Calculated properties

When iodine transfer to the surface (AlI3* → AlI2* + I*) on θ-CuAl2(001) with Al termination and an initial Cu adatom density of 21.9 nm⁻² (slab area 1.46 × 10⁻¹⁴ cm² per cell) is calculated with rev-vdW-DF2 (remark: this method missed its lab check on clean surfaces' barriers; the layer has a lower arrangement that the search missed; the surface itself rearranges; the layer rearranges into a lower form than its reference; the layer is metastable; no saddle was found on the path; a reactant or product has no intact minimum; the clean surface's value is doubtful; further bonds break past the saddle), the difference in the proposed energy profile's maximum, precovered minus clean surface, with the gas phase as energy zero is -0.60 eV. We ran optB88-vdW//rev-vdW-DF2 on H2(a) → 2 H(a) over Ir(111) predosed with I to 6.8 atoms/nm² (slab area 1.03 × 10⁻¹⁴ cm² per cell) (remark: the same calculation in rev-vdW-DF2 missed its lab check on clean surfaces' barriers; getting through the layer probably has a higher barrier; no saddle was found on the path; the clean surface's value is doubtful; it binds differently on the clean surface) and found that its difference in the proposed energy profile's maximum, precovered minus clean surface, with the gas phase as energy zero is 0.23 eV.